DFT results

1. ScIn2AlGa2N6 (Cm, no. 8), carbon at the nitrogen position (CN) (next to 3 In and 1 Sc), 1/18 substitution: r²SCAN cell parameter a 12.27 Å, unit-cell edge length b 3.310 Å, lattice constant c 7.998 Å, average bond length at the dopant site (4 nearest neighbors) 2.147 Å, relative change in mean atomic volume 0.562 %
2. HfTaC2 (P4/mmm, no. 123): r²SCAN cell parameter a 3.215 Å, lattice constant c 4.534 Å
3. PtCu3Al6 (P3m1): r²SCAN cell parameter a 4.157 Å, lattice constant c 10.01 Å
4. In3Cu5O4 (P2, no. 3): GGA-PBE cell parameter a 4.530 Å, unit-cell edge length b 7.356 Å, lattice constant c 6.311 Å, mass density 5.798 g/cm³, mean nearest-neighbour distance 1.983 Å, β (conventional cell) 98.55 degrees
5. HfWO4 (Pmn21, no. 31): GGA-PBE cell parameter a 3.035 Å, unit-cell edge length b 9.820 Å, lattice constant c 4.910 Å, mass density 9.675 g/cm³, mean nearest-neighbour distance 2.021 Å, minimum interatomic distance 1.961 Å
6. CdZnO2 (P-4m2): GGA-PBE cell parameter a 3.413 Å, lattice constant c 4.954 Å, mass density 6.036 g/cm³, mean nearest-neighbour distance 2.063 Å, mean separation ⟨d⟩ between cadmium and its 4 closest neighbors 2.212 Å
7. α-WSi2, chromium at the tungsten position (CrW), -1.2% (001) epitaxial strain, dopant fraction 1/9: GGA-PBEsol cell parameter a 3.165 Å, lattice constant c 7.811 Å, average bond length at the dopant site (10 nearest neighbors) 2.557 Å, relative change in mean atomic volume -0.539 %
8. Pd6GeSi2 (P31m, no. 157), arsenic at the silicon position (AsSi), 1/6 substitution: GGA-PBEsol cell parameter a 6.572 Å, lattice constant c 3.450 Å, average bond length at the dopant site (9 nearest neighbors) 2.646 Å, relative change in mean atomic volume 0.881 %
9. Mn2FeCo3Ni6 (Pmm2), Li substituting for Ni (site 5 of 6), 8.33% Li: GGA-PBE cell parameter a 3.566 Å, unit-cell edge length b 3.527 Å, lattice constant c 10.74 Å, average bond length at the dopant site (12 nearest neighbors) 2.529 Å, relative change in mean atomic volume 0.207 %
10. InAlN2 (Pna21): r²SCAN cell parameter a 5.715 Å, unit-cell edge length b 6.647 Å, lattice constant c 5.362 Å
11. D024 HfPd3 (P63/mmc, no. 194): GGA-PBE cell parameter a 5.660 Å, lattice constant c 9.289 Å [observed: a = 5.606, c = 9.211 Å (TiNi3 type)]
12. Nb2AlC MAX phase, nitrogen at the carbon position (NC), 1/8 substitution: GGA-PBEsol cell parameter a 3.086 Å, lattice constant c 13.83 Å, average bond length at the dopant site (6 nearest neighbors) 2.159 Å, relative change in mean atomic volume -0.285 %
13. cubic perovskite SrTiO3: GGA-PBEsol cell parameter a 3.899 Å [observed: a = 3.905 Å (perovskite, 298 K, cubic or pseudocubic cell)]
14. Zr2Ti3N5 (C2/m, no. 12): r²SCAN cell parameter a 10.31 Å, unit-cell edge length b 3.101 Å, lattice constant c 7.621 Å
15. MoN (P63/mmc, no. 194): GGA-PBEsol cell parameter a 2.831 Å, lattice constant c 11.30 Å, mass density 9.307 g/cm³, mean nearest-neighbour distance 2.146 Å, minimum interatomic distance 2.130 Å [observed: MoN (hexagonal): density = 9.18 g/cm³ (theoretical (full) density)]
16. Ca2MnFeSi2 (P-4m2), Ni substituting for Fe, 1 in 4: GGA-PBEsol cell parameter a 3.892 Å, lattice constant c 7.401 Å, average bond length at the dopant site (4 nearest neighbors) 2.345 Å, relative change in mean atomic volume -0.286 %